At the r2SCAN on HSE06 geometries level, C on Al's site next to Ca on Al's site in α-Al2O3 in R-3c (charge +1, spin 1/2, about C1 symmetry, nucleus: Al with 6 O at 1.83 to 1.97 Å, 1.83 Å from the atom with the most spin) (remark: a lower, rearranged state exists; the isotropic part lacks core polarization) shows a ²⁷Al Fermi contact coupling A_iso of -22.5 MHz and a ²⁷Al anisotropic hyperfine constant b (A∥ = a + 2b) of 0.68 MHz.

According to DFT (r2SCAN), a vanadium-on-titanium substitution in antiferrodistortive SrTiO3 (q = +1) (remark: such values missed their lab check, which had only other elements) has a Sr 3d binding energy shift relative to defect-free bulk in the initial-state approximation (single atom 3.3 Å from the defect centre) of 0.01 eV, an initial-state E_B(defective) − E_B(pristine) for Sr 3d, averaged over 7 atoms 3.4 Å from the defect center of -0.02 eV, a titanium 2p initial-state core-level shift (CLS) in binding energy with respect to the pristine crystal, for the one atom with the lower value among 2 inequivalent types 3.9 Å from the center of the defect of -0.08 eV and a Ti 2p BE shift vs. defect-free bulk in the initial-state approximation (single atom 3.9 Å from the defect centre, higher-valued of 2 environments at this distance) of 0.02 eV.

According to r2SCAN molecular dynamics, one impact of a neutral 25 eV Ar atom on Si–H-terminated α-cristobalite SiO2(101) (4.9 Si–H nm⁻²) (incidence ⊥ surface, H 0.66 Å off the incident axis at height 0.8 Å, Si 1.16 Å off it at depth 0.5 Å, slab T = 0 K, depth from the top host atom (+ below, − above)) (remark: the total energy wasn't well conserved; one trajectory, not a mean) has a rise in potential energy 1.2 fs into the simulation of 0.00 eV, a rise in potential energy 7.1 fs into the simulation of 0.13 eV, a rise in potential energy 13 fs into the simulation of 0.99 eV, a rise in potential energy 19 fs into the simulation of 3.90 eV, a rise in potential energy 26.1 fs into the simulation of 5.69 eV and a rise in potential energy 33.5 fs into the simulation of 7.90 eV.

According to LAK on r2SCAN geometries, In-site-doped InGaZnO4 (R3m, Ge/(Ge + In) = 4 at.%, N_Ge = 4.9×10²⁰ cm⁻³) (crystal with separate Ga and Zn layers, neutral dopants in a periodic supercell, undoped r2SCAN lattice parameters, without SOC) (remark: the same calculation in HSE06 missed its lab check) has an optical effective mass along the c axis (undoped host, rigid bands, same electron concentration) of 0.361 mₑ and an optical effective mass normal to c of the undoped host at the same electron density in the rigid-band approximation of 0.358 mₑ.